Simulation summary

Ca on Ga's site next to interstitial H in beta-Ga2O3 (C2/m) (charge 0, at a 6-fold site of Ga, C1 symmetry) was studied in RPBE at r2SCAN's lattice, where its bond length H-O (at the defect, 80-site cell, one k-point) equals 1.020 Å and its distance H···O (to the nearest acceptor that the defect's H faces, 80-site cell, one k-point) equals 1.542 Å.

A vacancy of In next to interstitial H in InGaZnO4 (P2/m) (Ga and Zn ordered in rows, charge -2, Cs symmetry) was studied in RPBE at r2SCAN's lattice, where its bond length H-O (at the defect) equals 0.982 Å.

A H_i center in m-HfO2 (charge state +1, C1 symmetry) was studied in r²SCAN, where its bond length H-O (at the defect) equals 0.979 Å, its distance H···O (to the nearest acceptor that the defect's H faces) equals 1.929 Å and its net spin moment equals 0 μB.

Within RPBE at r2SCAN's lattice, Zr on Si's site next to interstitial H in alpha-quartz SiO2 (P3221) (charge +1, C1 symmetry) is found to have a bond length H-O (at the defect) of 0.995 Å and a distance H···O (to the nearest acceptor that the defect's H faces) of 1.954 Å.

Within r²SCAN, Si on Hf's site next to interstitial H in HfZrO4 (Pc) (polar orthorhombic phase, Hf and Zr in alternate (001) planes, charge +1, C1 symmetry) (remark: the structure may be metastable in r2SCAN) is found to have a bond length H-O (at the defect) of 0.976 Å, a distance H···O (to the nearest acceptor that the defect's H faces) of 1.889 Å, a mean distance from Si to 5 O neighbours (for the defect's Si) of 1.818 Å and a net spin moment of 0 μB.

Within PBEsol at r2SCAN's lattice, a H_i center in c-In2O3 (charge state +1, C1 symmetry) is found to have a bond length H-O (at the defect) of 1.012 Å and a distance H···O (to the nearest acceptor that the defect's H faces) of 1.71 Å.

Interstitial H next to interstitial O in alpha-Al2O3 (R-3c) (charge -1, C1 symmetry) was studied in HSE06 at r2SCAN's lattice, where its bond length H-O (at the defect, 80-site cell, one k-point) equals 0.995 Å, its distance H···O (to the nearest acceptor that the defect's H faces, 80-site cell, one k-point) equals 1.363 Å and its mean distance from O to 3 Al neighbours (for the defect's O, 80-site cell, one k-point) equals 1.861 Å.

Cu on Zn's site next to interstitial H in wurtzite ZnO (P63mc) (charge 0, Cs symmetry) was studied in PBEsol at r2SCAN's lattice, where its bond length H-O (at the defect) equals 1.002 Å and its distance H···O (to the nearest acceptor that the defect's H faces) equals 2.428 Å.

Within PBEsol at r2SCAN's lattice, the (V_Si + H_i) complex in sinoite (Si2N2O) (charge state -3, C1 symmetry) is found to have a bond length H-O (at the defect) of 1.044 Å and a distance H···N (to the nearest acceptor that the defect's H faces) of 1.675 Å.